Calculated properties

amorphous titanium tantalum niobium silicon oxide (Ta/(Ti+Ta+Nb+Si) = 0.3, Nb/(Ti+Ta+Nb+Si) = 0.11, Si/(Ti+Ta+Nb+Si) = 0.06) | r2SCAN+rVV10 (remark: a learned potential made the glass) | harmonic heat capacity (100 K) 0.174 J/(g K) | harmonic heat capacity (150 K) 0.271 J/(g K) | harmonic heat capacity (200 K) 0.349 J/(g K) | harmonic heat capacity (250 K) 0.409 J/(g K) | harmonic heat capacity (300 K) 0.453 J/(g K) | harmonic heat capacity (400 K) 0.513 J/(g K)
amorphous SiMgON (26.4 at.% Si, 17.6 at.% Mg, 27.5 at.% O and 28.6 at.% N) | r2SCAN+rVV10 (remark: a learned potential made the glass) | harmonic heat capacity (500 K) 1.01 J/(g K) | harmonic heat capacity (600 K) 1.07 J/(g K)